Computed values

transition-state theory on r2SCAN+rVV10 with rev-vdW-DF2's prefactor gives a single Sb adatom on bare cubic TaN(100), distorted (remark: this method missed its lab check on barriers; the slab's magnetism may be an artefact; a soft, vacancy-free slab, unlike the real crystal) a rate per path of hopping in the easiest direction (25 °C) of 2.3e+06 s⁻¹, a rate per path of hopping in the easiest direction (100 °C) of 3.3e+07 s⁻¹, a rate per path of hopping in the easiest direction (250 °C) of 6.8e+08 s⁻¹ and a rate per path of hopping in the easiest direction (400 °C) of 3.7e+09 s⁻¹.

r2SCAN ΔSCF on r2SCAN+rVV10 geometries predicts that an N atom (bonded to H and 2 C, and to Zr of the surface) of intact adsorbed HNMe2 on clean monoclinic ZrO2(-111) surface (0.75 nm⁻² coverage) (remark: not checked against measurements) has a core-level N 1s binding-energy shift (relative to N bonded to H and 2 C in gaseous HNMe2) of 0.20 eV, an initial-state part of the N 1s shift (relative to N bonded to H and 2 C in gaseous HNMe2) of 1.91 eV and a final-state (screening) part of the N 1s shift (relative to N bonded to H and 2 C in gaseous HNMe2) of -1.71 eV.

transition-state theory with Eckart tunneling on PBE0-D3(BJ)//ωB97X-D3(BJ) gives the gas-phase protolysis NbCp(CO)4 + N2H4 → Nb(NH2NH)(CO)4 + CpH (remark: the same calculation in ωB97M-V missed its lab check on rates) a log10 of the rate constant in cm³ molecule⁻¹ s⁻¹ (100 °C, high-pressure limit) of -32.0, a log10 of the rate constant in cm³ molecule⁻¹ s⁻¹ (200 °C, high-pressure limit) of -28.4, a log10 of the rate constant in cm³ molecule⁻¹ s⁻¹ (300 °C, high-pressure limit) of -26.1 and a log10 of the rate constant in cm³ molecule⁻¹ s⁻¹ (400 °C, high-pressure limit) of -24.4.

HISS predicts that Rh on Ti's site in tetragonal SrTiO3 [I4/mcm] (net spin 3 μB at charge +2 and 2 μB at charge +1) (remark: depends on the cell's size; may include a distortion of the host itself; such values missed their lab check) has a vertical emission energy if radiative (electron capture at charge +2) of 2.59 eV and a vertical photoionization energy (hole release from charge +2) of 1.47 eV.

DFT-HSE06 gives an As-for-Si substitution paired with a Be-for-Si substitution (AsSi–BeSi) in 4H-silicon carbide (global-minimum configuration found for each charge state) (remark: not checked against measurements) a change in formation energy at a hydrostatic volume change of -1.5% (charge -1, Fermi level at the valence band top) of 16 meV, a change in formation energy at a hydrostatic volume change of +1.5% (charge -1, Fermi level at the valence band top) of -20 meV, a change in formation energy at -2% biaxial strain in the (001) plane (charge -1, Fermi level at the valence band top) of -57 meV, a change in formation energy at +2% biaxial strain in the (001) plane (charge -1, Fermi level at the valence band top) of -157 meV, a change in formation energy at -1% strain under uniaxial stress along [100] in the most favourable orientation (charge -1, Fermi level at the valence band top) of -61 meV and a change in formation energy at +1% strain under uniaxial stress along [100] in the most favourable orientation (charge -1, Fermi level at the valence band top) of -47 meV.

r2SCAN on r2SCAN+rVV10 geometries predicts that a surface Hf atom (bonded to 6 O, and to F of the adsorbate; 3.3 Å below the adsorbate-free surface's top heavy atom) beside intact adsorbed CH3F on a-HfO2 with OH coverage of 6.7 nm⁻² (0.84 nm⁻² coverage) (remark: one small patch, and a learned potential made the glass) has a Bader charge of Hf (ground state) of 2.63 e and a Bader charge of Hf (with the core hole, counting its charge) of 2.78 e.

DD-PBE0 on HSE06 geometries gives substitutional K on the Zn site in zincite (zinc oxide) (charge 0, spin 1/2, about Cs symmetry, nucleus: O with 3 Zn at 2.04 to 2.07 Å and 1 K at 2.39 Å, with the most spin) an isotropic ¹⁷O hyperfine coupling a of -52.7 MHz, an axial ¹⁷O hyperfine coupling b (A∥ = a + 2b) of -122 MHz, a quadrupole coupling eQVzz/h of ¹⁷O of -12.7 MHz and a net spin on the atom (in its Voronoi cell) of 0.822 electrons.

DFT-HSE06 gives a Ga-for-Mg substitution paired with a Ga-for-Mg substitution (GaMg–GaMg) in B1 magnesia (global-minimum configuration found for each charge state) (remark: the pair may not be bound; not checked against measurements) a relaxation volume (charge +2, Fermi level at the valence band top) of 0.3 Å³, a relaxation volume (charge +2, Fermi level at the conduction band bottom) of 21.0 Å³, a slope of the formation energy with tensile biaxial strain in the (001) plane (charge +2, Fermi level at the valence band top, minimum over orientations) of -10 meV/%, a slope of the formation energy with tensile biaxial strain in the (001) plane (charge +2, Fermi level at the valence band top, maximum over orientations) of -2 meV/%, a slope of the formation energy with tensile strain under uniaxial stress along [110] (charge +2, Fermi level at the valence band top, minimum over orientations) of -8 meV/% and a slope of the formation energy with tensile strain under uniaxial stress along [110] (charge +2, Fermi level at the valence band top, maximum over orientations) of -1 meV/%.

HSE06 on r2SCAN geometries gives an O atom (neighbours Ga at 1.80 Å (which has 4 O), Zn at 1.88 Å (4 O), Zn at 2.03 Å (5 O); 2.35 Å from the defect) at interstitial H (charge -1; as H on metal; nearest metals Ga at 1.6 Å, Zn at 1.7 Å, Zn at 2.8 Å, Ga at 3.1 Å and Zn at 3.4 Å) in amorphous Ga-Zn oxide (Ga:Zn = 1:2) (remark: such values missed their lab check; a learned potential made the glass; usually not the lowest form at this charge; includes a lasting rearrangement of the glass) a quadrupole coupling C_Q of ¹⁷O of 5.11 MHz and a field-gradient asymmetry η of 0.67.

rev-vdW-DF2 predicts that CF3C(O)CC(CF3)O on the (100) surface of rhodium has a net Bader charge on the adsorbate of -1.18 e, a work function change on adsorption (one adsorbate per 1.82 nm²) of 0.30 eV and a highest harmonic wavenumber of the adsorbate of 1477 cm-1.

RPBE//rev-vdW-DF2 predicts that CH4 adsorbed on Si-terminated NiSi2(111) precovered with 5.2 CH3 per nm² (1.15 nm² cell) (remark: the same calculation in rev-vdW-DF2 missed its lab check on clean surfaces) has an adsorption energy (negative if bound) of 0.04 eV and a change in adsorption energy from the clean surface (positive if weaker) of -0.01 eV.

r2SCAN+rVV10 predicts that O2 adsorbed on Ge(110), with one H on each top Ge atom (coverage 0.74 per nm², intact) (remark: not checked against measurements; at best metastable, as a reacted form is lower in r2SCAN+rVV10) has an adsorption energy (negative if bound) of -0.10 eV.

RPBE predicts that Ar segregated at the Σ5 (310)[001] symmetric tilt grain boundary in bcc Mo (one impurity atom per 0.78 nm²) (remark: the same calculation in r2SCAN missed its lab check) has a segregation energy from a substitutional site in bulk Mo (negative if bound) (most stable site) of -1.60 eV.

rev-vdW-DF2 gives the band of the bend of SiH bonded to Ge and two Si (4 modes per cell) at the reacting site before the step H* + H* → H2(g) (at two bonded surface atoms (Si-H and Ge-H)) on H/Si(110) (1.3 nm² per periodic cell) (remark: not checked against measurements) an infrared intensity (per cell, field normal to the surface) of 1.9 km/mol.

DFT-PBEsol predicts that the band of the O-H stretch of weakly hydrogen-bonded OH bonded to Si (the higher in wavenumber of 2 such; 2 modes per cell) at the reacting site before the step O-H* + Hf(MeCp)2Me(OMe) → O-Hf(MeCp)2(OMe)* + CH4 on Q³ α-cristobalite SiO2(101) surface (4.9 SiOH nm⁻²) (1.6 nm² per periodic cell) has a mean length of the stretching bonds of 0.979 Å.

rev-vdW-DF2 predicts that the reaction Al(EtCp)* → Al* + (EtCp)* on Al/Ru-terminated RuAl(110) (remark: this method puts whole depositions too far uphill) has a reaction energy (each species adsorbed separately) of -0.32 eV.

a mean-field microkinetic model on RPBE//rev-vdW-DF2 (worse than guessing on published processes) gives TiBr4/SiHCl3/H2 thermal ALD of TiSi2 on Si-terminated C49-TiSi2(021) (a < c < b setting) (doses: 10 Pa for 2 s then 100 Pa for 10 s then 100 Pa for 10 s, with 5 s purges) (remark: this model missed its lab check; some by-products' volatility is assumed; saturation is unsure, as dense layers rebuild the surface; no growth of TiSi2; that may be false, as this functional puts deposition too far uphill) a net Si growth per cycle (100 °C) of 0.00 atoms/nm², a net Ti growth per cycle (100 °C) of 0.00 atoms/nm², a net Si growth per cycle (200 °C) of 0.00 atoms/nm², a net Ti growth per cycle (200 °C) of 0.00 atoms/nm², a net Si growth per cycle (300 °C) of 0.00 atoms/nm² and a net Ti growth per cycle (300 °C) of 0.00 atoms/nm².

RPBE//rev-vdW-DF2 predicts that O2* → 2 O* on CO-precovered Ru(0001) (5.9 CO/nm²) (slab cell with a surface area of 1.02 nm²) (remark: not checked against measurements; an adsorbed state may be short-lived) has a reaction energy (each species adsorbed separately) of -3.36 eV.

LDA on r2SCAN+rVV10 geometries gives a free-standing (001) film of 6 cation layers cut from monoclinic (P21/c) Hf0.5Zr0.5O2 (Hf and Zr in alternate planes, 2×1 cell, bare, doped with 2 Nd for Hf and 1 O vacancy per 53 Å² cell, dopants in the second cation layer at the face with the lower vacuum level before doping) (remark: not checked against measurements; the doped film is only metastable; includes a move of the O vacancy to the surface) a solution energy (taking up hexagonal Nd2O3 and giving off monoclinic HfO2) of 0.349 eV per Nd and a change on doping in the vacuum-level step (face with the higher vacuum level before doping minus face with the lower vacuum level before doping) of 1.26 eV.

HSE06 on r2SCAN geometries predicts that a Ga atom (bonded to 4 O; 2.39 Å from the defect) at interstitial H (charge -1; as a hydroxyl; nearest metals Ga at 2.4 Å, Ga at 2.6 Å, Zn at 2.6 Å, Ga at 2.7 Å and Zn at 2.9 Å) in gallium zinc oxide (amorphous, 5 Ga per 1 Zn) (remark: such values missed their lab check; a learned potential made the glass; metals trap two of the electrons; includes a lasting rearrangement of the glass) has a quadrupole coupling C_Q of ⁷¹Ga of 15.1 MHz.

DD-PBE0 on HSE06 geometries predicts that a Be-for-Ga substitution paired with a P-for-N substitution (BeGa–PN) in wurtzite gallium(III) nitride (charge 0, spin 1/2, about Cs symmetry, nucleus: Ga with 4 N at 1.94 to 1.95 Å, 4.77 Å from the atom with the most spin, mean of 2 alike) (remark: the isotropic part lacks core polarization) has an isotropic ⁶⁹Ga hyperfine coupling a of 16.0 MHz and an axial ⁶⁹Ga hyperfine coupling b (A∥ = a + 2b) of 5.32 MHz.

LAK ΔSCF on r2SCAN geometries gives an In atom (with a share of the trapped electrons; neighbours O at 2.14, 2.20, 2.24 and 2.36 Å; H at 2.03 Å; nearest metal In at 2.89 Å; 1.85 Å from the defect) at an O vacancy with one H 2.6 Å away (charge -1; as H on metal; the missing O was bonded to 2 In and 2 Zn; the metals nearest to the vacant site are In at 1.6 Å, In at 1.9 Å, Zn at 2.6 Å, Zn at 2.7 Å and Zn at 2.9 Å) in amorphous mixed oxide of indium, gallium and zinc in the atomic proportions 5:1:6 (remark: not checked against measurements; a learned potential made the glass; it may ionize in a larger cell; metals trap two of the electrons, and in HSE06 such forms are almost never as stable as charge +1; without the cell's charged background, about 0.2 eV higher per unit of positive charge) a core-level In 3d binding-energy shift (relative to its element's mean in the defect-free film) of -0.35 eV.

r2SCAN+rVV10 predicts that one N2 molecule in amorphous GeSe (remark: not checked against measurements; a learned potential made the glass; in some cells a lower path may be missing, or the top is approximate, as no saddle converged, or the barrier is only a lower bound for its path) has a barrier to permeation (highest point of the easiest path through the glass, relative to the free gas, median over 5 cells) of 1.47 eV, a barrier to permeation with zero-point energy (highest point of the easiest path through the glass, relative to the free gas, median over 5 cells) of 1.51 eV, a barrier to diffusion (highest point of the easiest path through the glass, relative to the lowest site, median over 5 cells) of 1.45 eV and a barrier to diffusion with zero-point energy (highest point of the easiest path through the glass, relative to the lowest site, median over 5 cells) of 1.46 eV.

G0W0@ωB97X-D3(BJ)//ωB97X-D3(BJ) gives gaseous SiHClBrI (name: bromochloroiodosilane) a binding energy of occupied level 1 (counted from the highest, with levels of like energy grouped) of 10.3 eV, a binding energy of occupied level 2 (counted from the highest, with levels of like energy grouped) of 11.3 eV, a binding energy of occupied level 3 (counted from the highest, with levels of like energy grouped) of 12.2 eV, a binding energy of occupied level 4 (counted from the highest, with levels of like energy grouped) of 13.6 eV, a binding energy of occupied level 5 (counted from the highest, with levels of like energy grouped) of 14.1 eV and a binding energy of occupied level 6 (counted from the highest, with levels of like energy grouped) of 14.5 eV.

r2SCAN+rVV10 gives Hf0.5Zr0.5O2 + 12.5 at.% Sc (cation basis), orthorhombic Pbca, antipolar, with 3.12% of O sites empty to balance the dopant charge (coherent with the (111) plane of the polar phase at +2% biaxial strain, in its own most stable orientation, one SQS supercell (Hf14Zr14Sc4O62)) (remark: not checked against measurements; the polar phase is strongly distorted) an energy relative to the polar Pca21 film of -8.0 meV per formula unit.

harmonic transition-state theory on rev-vdW-DF2 predicts that Al(CH2CHCH2)I2(ads) → AlI2(ads) + CH2CHCH2(ads) on Ni2Al3(10-11) with Al termination (remark: this method missed its lab check on barriers; the barrier may be too low, as DFT didn't follow the whole path) has a log10 of the forward rate constant in s⁻¹ (200 °C) of 4.7, a log10 of the forward rate constant in s⁻¹ (300 °C) of 6.1, a log10 of the forward rate constant in s⁻¹ (400 °C) of 7.1, a log10 of the backward rate constant in s⁻¹ (300 °C, per site at unit coverages) of 5.5 and a log10 of the reaction probability per collision from the gas (300 °C) of 0.0.

r2SCAN+rVV10 gives adsorption of HCOOH on bare hexagonal La2O3(0001) (molecular adsorption, coverage 0.83 nm⁻²) (remark: at best metastable, as a reacted form is lower in r2SCAN+rVV10; a bond of the surface opens) a deformation energy of the surface of 2.68 eV, a deformation energy of the adsorbate of 3.28 eV, an interaction energy of the deformed adsorbate and surface of -7.07 eV, a nonlocal dispersion term of the adsorption energy of -0.26 eV, a zero-point energy change on adsorption of 0.04 eV and a highest harmonic wavenumber of the adsorbate of 3816 cm-1.

DD-PBE0 on HSE06 geometries predicts that a N-for-O substitution (NO) in bixbyite indium(III) oxide (+2 charge state, S = 1/2, symmetry close to C1) has a net spin on all the In atoms of 0.01 electrons, a net spin on all the N atoms of 0.64 electrons and a net spin on all the O atoms of 0.35 electrons.

HSE06-D3(BJ)//r2SCAN+rVV10 gives the reaction N-H* + Nb(OEt)5 → N-Nb(OEt)4* + EtOH (first ligand exchange) on (0001)-oriented beta-Si3N4 with surface concentrations of 6.0 NH2/nm2 and 6.0 NH/nm2 (A_cell = 1.50 nm²) a lowest unoccupied level of the slab (after the step, with any gaseous product gone, relative to vacuum) of -1.18 eV.

harmonic transition-state theory on optB88-vdW//rev-vdW-DF2 gives the surface reaction cyclo[C(CH2O)CHCHCHCH](ads) → cyclo[C(CH2)CHCHCHCH](ads) + O(ads) on Pt(111) (remark: the same calculation in rev-vdW-DF2 missed its lab check on barriers) a log10 of the forward rate constant in s⁻¹ (200 °C) of 4.9, a log10 of the forward rate constant in s⁻¹ (300 °C) of 6.4, a log10 of the forward rate constant in s⁻¹ (400 °C) of 7.5 and a log10 of the backward rate constant in s⁻¹ (300 °C, per site at unit coverages) of 2.1.

r2SCAN on a learned potential's geometries predicts that an added oxygen atom in amorphous Ti47N33O20 (results from individual cells averaged) (remark: a learned potential made the glass; too high, as those sites weren't relaxed in DFT) has a median energy of its other sites above the most stable of 2.89 eV.

RPBE//r2SCAN+rVV10 predicts that the etch step (*C)3CH + Br(g) → (*C)3C• + HBr(g) (Br• taking H) on hydrogen-terminated diamond(111), one H atom per top C (0.88 nm² slab cell) (remark: r2SCAN+rVV10 missed its lab check on barriers; no saddle was found; semilocal DFT tends to lower or remove radicals' barriers; the gas has taken charge in one state, which semilocal DFT tends to put too low) has an activation barrier (from the adsorbed state) of 1.14 eV.